DFT results

Formula & System & Theory & Remark & Result \\
\hline
Mo(CH2CCH2)/Mo(321) & - & r2SCAN+rVV10//rev-vdW-DF2 & the same calculation in rev-vdW-DF2 missed its lab check & E_form (ref. Mo(s), CH4(g), H2(g)) 2.39 eV \\
CI adsorbed on Ru(0001) & - & RPBE//rev-vdW-DF2 & the same calculation in rev-vdW-DF2 missed its lab check & energy of formation from CH4(g), HI(g) and H2(g) 1.18 eV \\
O at an interstitial site in low-density amorphous InGaZnO4, ρ = 5.24 g cm⁻³ & at a site where it rests at charge 0 as a peroxide ion, with O bonded to Zn at 2.11 Å, In at 2.21 Å, and O bonded to Ga at 1.90 Å, In at 2.25 Å, Fermi level at the conduction band minimum, against ½O2 & HSE06 (relaxed in HSE06) & a learned potential made the glass; not checked against measurements, and a related check on crystals missed; one site in one model & E_form, charge state 0 0.89 eV; E_form, charge state -1 0.07 eV \\
Si vacancy defect near the (110) Si/SiO2 interface & site coordinated to 4 Si in the Si layer, 4.7 Å from interface 1, Fermi level at the top of the Si valence band, with respect to elemental Si & HISS & one site in one model; not checked against measurements & E_form(q = 0) 4.56 eV; E_form(q = -1) 5.50 eV; E_form(q = -2) 6.90 eV \\